First-principles data

gaseous Ga(acac)3, name: tris(acetylacetonato)gallium
functional: ωB97X-D3(BJ)
Hirshfeld charge on the Ga atom: 0.53 e
Hirshfeld charge on each acetylacetonato ligand: -0.18 e